Calculated properties

GaAl4SbAs4 (Imm2)
functional: DFT-PBEsol
volume per atom: 24.0 Å³ per atom

Al6Te7Se (Pm, #6), at 0.5 GPa
functional: r²SCAN+D3(BJ)
volume per atom: 26.0 Å³ per atom

Y3ScBi4O12 (Pm, #6)
functional: DFT-HSE06
mean distance d_avg of the 6 nearest atoms from the Bi site: 2.415 Å

TaNbW2C3 (R3m)
functional: BLYP
average DOS within approximately ±0.2 eV of the Fermi level: 0.441 states/eV per atom

Sn6GeSi3 (R3m, #160), +3% biaxial strain in the (0001) plane, other dimensions held
functional: TPSS
calculated band gap: 0.00 eV

C5OsSe5 (C2/c)
functional: SCAN+rVV10
remark: doubtful: it includes the strain energy of another functional's geometry
formation enthalpy: 1.04 eV per atom

In2HfSiO7 (Cm), +0.8% uniaxial strain along [001]
functional: DFT-HSE06
calculated direct band gap: 4.493 eV
strain-induced change in total energy: 0.241 meV/atom
axial stress under uniaxial loading (tensile positive): 0.862 GPa

TaCoRu (P6_3/mmc, #194)
functional: MACE-MPA-0 (machine-learned potential)
formation enthalpy: -0.31 eV per atom

Nb2GaC MAX phase (P63/mmc)
functional: PBEsol+DMFT
largest persistent d-electron local moment in the paramagnet: 0.000 μB
max. d-shell μ_inst: 1.694 μB
mass enhancement m*/m: 1.083

NiSbSe4 (C2/m, #12)
functional: r²SCAN+rVV10
remark: doubtful: it includes the strain energy of another functional's geometry
formation enthalpy: -0.18 eV per atom

PbTa6C3Ge4 (R3m, #160)
functional: DFT-PBEsol
volume per atom: 17.6 Å³ per atom

NaLi2AcBi2 (P-3m1, #164)
functional: DFT-PBEsol
formation enthalpy: -0.72 eV per atom

FeCo (R-3m)
functional: PBEsol+SOC
total magnetic moment per atom: 1.94 μB per atom
measured: FeCo (Pm-3m): saturation moment per atom 2.4 μB (nearly complete atomic order)

RuI3 (C2/m, #12)
functional: rVV10
compression modulus: 21 GPa

Ag4Au4Al (Cm), +1% biaxial strain in the (001) plane
functional: DFT-r2SCAN
maximum first-shell bond length around silver: 3.012 Å
ε⊥ (normal to the (001) plane): -1.502 %

BaCaNH (P6_3mc, #186), +2.4% uniaxial strain along [0001], other dimensions held
functional: DFT-HSE06
mean distance to the closest neighbouring atom: 2.445 Å
smallest first-neighbour distance of barium: 2.488 Å

Ca2TiBiO6 (R3, #146)
functional: DFT-r2SCAN
volume per atom: 13.2 Å³ per atom

L12 NbCo3 (Pm-3m, #221)
functional: N12
average DOS within approximately ±0.2 eV of the Fermi level: 0.999 states/eV per atom
Fermi velocity averaged over the Fermi surface: 2.591 10⁵ m/s

YLu2TaO7 (Cmcm)
functional: DFT-HSE06
calculated direct band gap: 4.939 eV

C16H20S2 (P-1), at 1 GPa
functional: rVV10
volume per atom: 8.5 Å³ per atom

Sr2Ta3O8 (C2/m)
functional: SCAN+rVV10
remark: doubtful: a missing or small moment may come from starting with too little spin, or none
average DOS within approximately ±0.4 eV of the Fermi level: 0.297 states/eV per atom

Mg3Cu2Zn2P4 (P-3m1, #164), -2.4% uniaxial strain along [11-20]
functional: AM05
average DOS within approximately ±0.4 eV of the Fermi level: 0.070 states/eV per atom

Y2AuCu (Pmc2_1, #26)
functional: PET-MAD-S 1.6 (machine-learned potential)
lowest optical-branch frequency at the BZ center (negative for an imaginary mode): 59.41 1/cm

Co2Cu2Al3 (I4mm)
functional: MS-B86bl
remark: doubtful: it includes the strain energy of another functional's geometry
formation enthalpy: -0.36 eV per atom

Ba2PtCu (Amm2, #38)
functional: PET-OMAD-S (machine-learned potential)
remark: without LO-TO splitting
highest Γ-point phonon frequency: 152 1/cm

MgGeO2 (I4mm, #107)
functional: DFT (LDA)
remark: doubtful: the cell is unstable against strain in DFT
stiffness matrix element C11: 98.47 GPa
stiffness matrix element C12: 120.4 GPa
stiffness matrix element C13: 39.29 GPa
stiffness matrix element C33: 104.7 GPa
stiffness matrix element C44: 13.86 GPa

C8H18N2Te4 (C2/m)
functional: HSE06+D3(BJ)
calculated direct band gap: 1.482 eV
mh* (harmonic average over directions): 0.809 m₀

Fe4CoNi2 (Fmm2, #42)
functional: DFT-r2SCAN
formation enthalpy: -0.05 eV per atom

Be2CuAlTe4 (I-42m)
functional: DFT-PBEsol
stiffness matrix element C13: 44.97 GPa
stiffness matrix element C33: 90.05 GPa
stiffness matrix element C44: 41.45 GPa
νH: 0.272
speed of sound (longitudinal, polycrystalline): 4.392 km/s
polycrystalline shear wave velocity: 2.459 km/s

Ba4N2HCl (R-3m, #166)
functional: GW (G0W0@r²SCAN)
calculated direct band gap: 1.950 eV

Ag9Cu (C2/m, #12)
functional: EAM (force field)
volume per atom: 16.6 Å³ per atom

Ag2BaNb2O7 (I4/mmm)
functional: DFT-PBEsol
calculated band gap: 1.10 eV